First-principles data

With r²SCAN with HSE06's shift, we obtain for As₃₅Si₆Te₅₉ glass (remark: a learned potential made the glass; this method failed a lab check: Tauc gap, between like materials) a calculated Tauc optical gap of 0.730 eV.

Calculations on Sn₀.₄₅In₀.₃₂Ga₀.₂₃O₁.₇₂ glass with r²SCAN with HSE06's shift (remark: a learned potential made the glass) yield a n at 633 nm of 2.061.

With r²SCAN, we obtain for amorphous Fe58B34Hf8 (remark: a learned potential made the glass) a mass density ρ_m of 8.165 g/cc, an average number of nearest neighbors per atom of 11.6, an average bond distance of 2.431 angstrom and an energy of formation ΔE_f of -0.0999 eV per atom.

With r²SCAN+rVV10, we obtain for Ge₂₁S₆₁Si₁₈ glass (remark: a learned potential made the glass) a mass density ρ_m of 2.540 g/cc, a Young's modulus (Y) of 19.4 GPa, an average number of nearest neighbors per atom of 2.74, an average bond distance of 2.234 angstrom and an energy of formation ΔE_f of -0.450 eV per atom.

Calculations on Al₀.₄₇Si₀.₃₅Ba₀.₁₈O₁.₅₈₅ glass with r²SCAN with HSE06's shift (remark: a learned potential made the glass) yield a calculated Tauc optical gap of 6.21 eV and a n at 633 nm of 1.603.

With r²SCAN with HSE06's shift, we obtain for amorphous Zr67W33 oxide (remark: a learned potential made the glass) a calculated Tauc optical gap of 4.29 eV and a n at 633 nm of 2.105.

With r²SCAN with HSE06's shift, we obtain for Hf₀.₄₅La₀.₃₉Zr₀.₁₆O₁.₈₀₅ glass (remark: a learned potential made the glass) a calculated Tauc optical gap of 5.40 eV and a n at 633 nm of 2.079.

With r²SCAN, we obtain for non-crystalline B₁₄Fe₇₁W₁₅ (remark: a learned potential made the glass) a mass density ρ_m of 9.820 g/cc, an average number of nearest neighbors per atom of 12.3, an average bond distance of 2.551 angstrom and an energy of formation ΔE_f of 0.158 eV per atom.

With HSE, we obtain for Al₀.₅Mg₀.₃₃La₀.₁₂Si₀.₀₅O₁.₃₆ glass (remark: a learned potential made the glass) a calculated band gap (tail states included) of 4.91 eV.

Calculations on Si₀.₇₁Ba₀.₁₉P₀.₁O₁.₈₆ glass with r²SCAN with HSE06's shift (remark: a learned potential made the glass) yield a calculated Tauc optical gap of 6.68 eV and a n at 633 nm of 1.563.

With r²SCAN+rVV10, we obtain for Ge₃₃Se₁₇Te₅₀ glass (remark: a learned potential made the glass) a mass density ρ_m of 5.121 g/cc, a Young's modulus (Y) of 21.0 GPa, an average number of nearest neighbors per atom of 2.69, an average bond distance of 2.590 angstrom and an energy of formation ΔE_f of -0.00920 eV per atom.

With r²SCAN, we obtain for Zn₀.₇₁Zr₀.₂₉O₁.₂₉ glass (remark: a learned potential made the glass) a low-frequency dielectric constant of 16.5.

Calculations on Si₀.₄₄N₀.₃₂C₀.₂₄ glass (2.489 g/cc) with r²SCAN with HSE06's shift (remark: a learned potential made the glass; this method failed a lab check: refractive index) yield a n at 633 nm of 2.484.

With r²SCAN+rVV10, we obtain for Si₀.₆₈P₀.₂₃Ge₀.₀₉O₂.₁₁₅ glass (remark: a learned potential made the glass) a mass density ρ_m of 2.472 g/cc, a Young's modulus (Y) of 62.6 GPa, an average number of nearest neighbors per cation of 4.07, an average bond distance of 1.620 angstrom and an energy of formation ΔE_f of -2.67 eV per atom.

With r²SCAN+rVV10, we obtain for amorphous Hf79Y21 oxynitride with 8% N (remark: a learned potential made the glass) a mass density ρ_m of 8.701 g/cc, a Young's modulus (Y) of 154 GPa, an average number of nearest neighbors per cation of 6.34, an average bond distance of 2.154 angstrom and an energy of formation ΔE_f of -3.59 eV per atom.

With r²SCAN+rVV10, we obtain for amorphous Ta40Al31Hf29 oxide (remark: a learned potential made the glass) a mass density ρ_m of 7.155 g/cc, a Young's modulus (Y) of 127 GPa, an average number of nearest neighbors per cation of 5.55, an average bond distance of 1.977 angstrom and an energy of formation ΔE_f of -3.27 eV per atom.